Simulation summary

wurtzite beryllium telluride(10-10) (P6₃mc), top layer BeTe, then BeTe; r2SCAN meta-GGA; outer atoms move out from slab middle (Be): -0.55 Å; outer atoms move out from slab middle (Te): 0.12 Å
Sr3Te2S (I4/mmm), La on Sr's site, site 4e at 0 0 0.34, in the growth that favours it most; r2SCAN+rVV10 with HSE06 band edges (remark: further charges may be stable); formation energy with Fermi level at valence band top (charge +1): -1.68 eV; formation energy with Fermi level at valence band top (charge 0): 0.80 eV
tetragonal CuZn₂InSe₄ (I-42m), Sn incorporated on the In sublattice; r2SCAN with HSE06 band edges; zero phonon line (hole capture at charge 0): 1.21 eV; relaxation energy (hole capture at charge 0): 0.38 eV; mean phonon energy (hole capture at charge 0): 19 meV; lower bound on the Huang Rhys factor (hole capture at charge 0): 20.3; classical barrier to nonradiative capture (hole capture at charge 0): 0.45 eV; emission peak if radiative (hole capture at charge 0): 0.83 eV
monoclinic YSbSe₃ (P2₁/m), N incorporated on the Se sublattice, Wyckoff 2e, fractional coordinates (0.1, 0.25, 0.66), defect formation energy minimized over allowed chemical potentials; r2SCAN+rVV10 with HSE06 band edges; formation energy with Fermi level in mid gap: 2.01 eV
tetragonal AgCuIn₂Se₄(101) (I-4), top layer Se, then In, from the bulk band edges; r2SCAN+rVV10; ionization potential: 5.37 eV
tetragonal Ca₂Pd₃GaSi₄(112) (P-4m2), top layer PdSi, then Ca₂PdGaSi₂; r2SCAN meta-GGA; tensile surface stress averaged over directions: 1.8 N/m
orthorhombic Ca₂CoRhSn₄(001) (Amm2), top layer Ca, then 2 Sn and Rh; r2SCAN meta-GGA; work function: 2.87 eV
tetragonal MgRu₂Ga₂(100) (P4/mbm), top layer a half layer of Mg, then Ga; r2SCAN meta-GGA; surface energy: 1.49 J/m²
yttrium aluminium monoclinic (Y₄Al₂O₉), (20-1)-oriented surface, top layer a half layer of AlO₂, then a half layer of Y₄O₅, a half layer of AlO₂ and AlO₂, from the bulk band edges; HSE06 hybrid DFT; ionization potential: 6.94 eV
orthorhombic dizirconium oxide phosphate(201) (Cmce), top layer O (out of ZrO), then 2 O, OP, Zr (out of ZrO) and O, from the bulk band edges; HSE06 hybrid DFT; electron affinity: 3.39 eV
chalcopyrite zinc tin nitride, N self-interstitial, μi fixed by the host's decomposition phases; r2SCAN with HSE06 band edges (remark: further charges may be stable); formation energy with Fermi level in mid gap: 2.78 eV
baddeleyite-type hafnium(IV) oxide, complex formed by La incorporated on the Hf sublattice and Sc incorporated on the Hf sublattice; HSE06 hybrid DFT (remark: the host may rearrange around La_Hf–Sc_Hf(0)); metastable transition level above valence band (0/-1): 1.38 eV; metastable transition level below conduction band (0/-1): 4.30 eV
monoclinic ordered Hf₀.₅Zr₀.₅O₂ (Pc), complex formed by Sr incorporated on the Hf sublattice and W incorporated on the Hf sublattice, atomically ordered alloy; PBE0 (remark: the host may rearrange around Sr_Hf–W_Hf(+3); the host may rearrange around Sr_Hf–W_Hf(+2)); transition level above valence band (+3/+2): 0.81 eV
monoclinic Ca₃Ga₂N₄ (C2/c), O incorporated on the N sublattice, 8f site at (0.16, 0.08, 0.57), most favorable growth conditions for the defect; r2SCAN with HSE06 band edges; formation energy with Fermi level in mid gap: 1.27 eV
orthorhombic Si₂Se (Cmcm), Sb incorporated on the Se sublattice, in the growth regime where the defect forms most readily; r2SCAN+rVV10 with HSE06 band edges (remark: further charges may be stable); formation energy with Fermi level at valence band top (charge +1): 1.05 eV; formation energy with Fermi level at valence band top (charge 0): 0.80 eV
monoclinic LaCuMgFeO₆(010) (Pc), top layer 2 O, then MgO, from the bulk band edges; HSE06 hybrid DFT; electron affinity: 6.12 eV
Sr2GaNbO6 (I4/m), W on Nb's site; r2SCAN with HSE06 band edges (remark: further charges may be stable); unpaired electrons (charge +1): 0.00; unpaired electrons (charge 0): 1; unpaired electrons (charge -1): 2
GdBiCuO4 (I4mm); r2SCAN+rVV10; formation energy: -2.05 eV per atom
tetragonal ordered Mg₀.₅Cd₀.₅SnAs₂ (I-4), Sb incorporated on the Sn sublattice, 2d position, fractional coordinates 0, 0.5, 0.75; r2SCAN+rVV10 with HSE06 band edges; transition level above valence band (+1/0): 0.83 eV; transition level below conduction band (+1/0): 0.01 eV
Cu2ScO4 (I41/a), (211) surface, ending in O over O and ScO; r2SCAN meta-GGA; work function: 5.46 eV
Hf2AlN (R-3m), (10-11) surface, ending in half a plane of Al over Hf; r2SCAN meta-GGA; work function: 3.94 eV
monoclinic Mg₃MnO₂(BO₃)₂(11-1) (C2/m), top layer O, then O and O; r2SCAN+U; moment within spheres of topmost atoms (Mn): 2.59 μB
cubic GdPt₄In(111) (F-43m), top layer 3 Pt, then Gd; r2SCAN meta-GGA; work function: 5.24 eV
tetragonal Mg₂Au₃Zn(110) (P4/mmm), top layer Mg₂Au₃Zn, then Mg₂Au₃Zn; r2SCAN meta-GGA; surface energy: 0.88 J/m²
mullite-type Bi₂Al₄O₉, neutral Bi monovacancy, bismuth-rich environment; r2SCAN meta-GGA; unrelaxed formation energy: 8.75 eV; change of net moment: 1 μB
M'-YTaO4 (P2/c), Mg on Y's site, in the growth that favours it most; r2SCAN with HSE06 band edges; formation energy with Fermi level in mid gap: 0.49 eV
Sr2FeTaO6 (P21/c), (10-1) surface, ending in half a plane of O over half a plane of O and O; r2SCAN+U; surface energy: 1.41 J/m²
elemental silicon, complex formed by substitutional B and interstitial Na; HSE06 hybrid DFT; binding energy (positive if they attract) (B_Si(-1) + Na_i(+1) → B_Si–Na_i(0)): 0.28 eV
SrMgGe (Pnma), interstitial H, in the growth that favours it most; r2SCAN with HSE06 band edges; formation energy with Fermi level at valence band top (charge +1): 1.02 eV; formation energy with Fermi level at valence band top (charge 0): 0.84 eV; formation energy with Fermi level at valence band top (charge -1): 0.85 eV
Ca3SbBO3 (P63/mmc), Li on Ca's site, site 4f at 1/3 2/3 0.61; r2SCAN with HSE06 band edges (remark: further charges may be stable); zero phonon line (electron capture at charge 0): 2.03 eV; relaxation energy (electron capture at charge 0): 0.49 eV; mean phonon energy (electron capture at charge 0): 46 meV; lower bound on the Huang Rhys factor (electron capture at charge 0): 10.6; classical barrier to nonradiative capture (electron capture at charge 0): 1.23 eV; emission peak if radiative (electron capture at charge 0): 1.55 eV
tetragonal SrBe₂N₂ (I4/mcm), C incorporated on the N sublattice, in the growth regime where the defect forms most readily; r2SCAN with HSE06 band edges; formation energy with Fermi level in mid gap: 1.62 eV
orthorhombic CrWO₄(111) (Cmmm), top layer 2 O, then CrW, from the bulk band edges; r2SCAN+U; ionization potential: 5.45 eV